{"formula": "Si(100)-2×1 fully covered by Cl-Si-Si-Cl dimers", "case": "one impact of a neutral 50 eV Ar atom, incident at 75° from the normal, on a line that passes 0.97 Å from Cl 1.9 Å above the top and 0.70 Å from Cl 1.9 Å above the top, slab at 0 K, depths below the host's highest atom, negative above it", "xc": "r2SCAN molecular dynamics", "remark": "one trajectory, not a mean", "slab KE at t = 25.9 fs [eV]": 0.01, "slab KE at t = 30.1 fs [eV]": 0.03, "slab KE at t = 51.5 fs [eV]": 0.90, "slab KE at t = 56.9 fs [eV]": 2.08, "slab KE at t = 69.5 fs [eV]": 3.78, "slab KE at t = 96.2 fs [eV]": 2.76}
{"formula": "clean (111)-oriented platinum surface", "case": "one impact of a neutral 14.3 eV Xe atom, 45° off normal, 0 K slab, initial line of flight 1.31 and 1.61 Å from two Pt atoms of the top layer, depth z positive into the slab from the outermost host atom", "xc": "r2SCAN molecular dynamics", "remark": "one trajectory, not a mean", "slab KE at t = 90.4 fs [eV]": 0.99, "slab KE at t = 94.1 fs [eV]": 1.51, "slab KE at t = 131.2 fs [eV]": 3.58, "slab KE at t = 188.6 fs [eV]": 2.38, "slab KE at t = 245.5 fs [eV]": 1.83, "slab KE at t = 283.6 fs [eV]": 2.25}
{"formula": "bare m-HfO₂(-111) surface", "case": "one impact of a neutral 25 eV Ar atom, projectile launched perpendicular to the surface, aimed to miss oxygen 1.0 Å deep by 0.83 Å and hafnium 1.5 Å deep by 1.46 Å, 0 K substrate, depths taken from the highest host atom, negative above it", "xc": "r2SCAN molecular dynamics", "remark": "one trajectory, not a mean", "slab KE at t = 1.2 fs [eV]": 0.00, "slab KE at t = 7.1 fs [eV]": 0.00, "slab KE at t = 13 fs [eV]": 0.00, "slab KE at t = 19.1 fs [eV]": 0.18, "slab KE at t = 25.9 fs [eV]": 3.51, "slab KE at t = 36.3 fs [eV]": 8.46}
{"formula": "graphite(0001) slab", "case": "one impact of a neutral 5 eV Ar atom, 60° off normal, 0 K slab, initial line of flight 1.42 and 1.17 Å from two C atoms of the top layer, depth z positive into the slab from the outermost host atom", "xc": "r2SCAN molecular dynamics", "remark": "the total energy wasn't well conserved; one trajectory, not a mean", "slab KE at t = 72.8 fs [eV]": 0.49, "slab KE at t = 88.4 fs [eV]": 0.53, "slab KE at t = 104 fs [eV]": 0.54, "slab KE at t = 119.6 fs [eV]": 0.52, "slab KE at t = 150.7 fs [eV]": 0.51, "slab KE at t = 166.3 fs [eV]": 0.55}
{"formula": "clean (100)-oriented tungsten surface", "case": "one impact of a neutral 8 eV He atom, θ = 0° from the surface normal, impact parameters b_1 = 1.86 Å and b_2 = 1.91 Å (both top-layer W), T_slab = 0 K, depth = 0 at the topmost host atom, negative above", "xc": "r2SCAN molecular dynamics", "remark": "one trajectory, not a mean", "slab KE at t = 0.7 fs [eV]": 0.00, "slab KE at t = 4 fs [eV]": 0.00, "slab KE at t = 7.4 fs [eV]": 0.00, "slab KE at t = 10.9 fs [eV]": 0.00, "slab KE at t = 14.7 fs [eV]": 0.01, "slab KE at t = 19.3 fs [eV]": 0.04}
{"formula": "clean Si₀.₅Ge₀.₅(100) with the p(2×2) buckled-dimer reconstruction", "case": "one impact of a neutral 25 eV Ar atom, normal incidence, impact parameters 0.80 Å to top-layer Ge and 1.81 Å to Ge at depth 1.5 Å, slab at 0 K, depth measured from the topmost host atom, positive inward", "xc": "r2SCAN molecular dynamics", "remark": "one trajectory, not a mean", "slab KE at t = 35.9 fs [eV]": 12.31, "slab KE at t = 45.7 fs [eV]": 12.88, "slab KE at t = 74.6 fs [eV]": 10.59, "slab KE at t = 116 fs [eV]": 8.69, "slab KE at t = 143.8 fs [eV]": 5.61, "slab KE at t = 184.7 fs [eV]": 4.65}